DFT results

Within rev-vdW-DF2, cyclic C(CH$_2$CH$_3$)CH$_2$CH$_2$CHCHCH adsorbed on the Mo(321) surface is found to have a zero-point energy change on adsorption (ΔZPE) of -0.08 eV, a net Bader charge of the adsorbate of -0.87 e, a work-function difference between the surface with and without the adsorbate, one adsorbate per 1.11 nm² of -0.73 eV and a highest harmonic wavenumber of the adsorbate of 3095 cm⁻¹.
Within rev-vdW-DF2, Ru(cymene)(chd) adsorbed on Ru(10-15) (chd: 1,3-cyclohexadiene, cymene: p-cymene) is found to have a zero-point energy change on adsorption (ΔZPE) of -0.18 eV, a net Bader charge of the adsorbate of -0.77 e, a work-function difference between the surface with and without the adsorbate, one adsorbate per 1.69 nm² of -0.98 eV and a highest harmonic wavenumber of the adsorbate of 3045 cm⁻¹.